DFT results

NiPt₃Si₄ (P2₁/m), (010) slab, 7.1 Å thick by DFT-PBEsol → γ_surf 1.78 J m⁻²
S₂SeZn₃ (P3m1), (112̄0) slab, 5.8 Å thick by DFT (LDA) → conduction band minimum below the vacuum level 3.95 eV
CN₃Zr₄ (C2/m), (010) slab, 4.8 Å thick by DFT-PBE (remark: doubtful: it includes the strain energy of another functional's geometry) → γ_surf 2.65 J m⁻²
AlInO₃ (R32), lead-on-aluminum substitution, site fraction 1/8 by DFT-PBEsol (remark: doubtful: it includes the strain energy of another functional's geometry) → substitutional energy 6.27 eV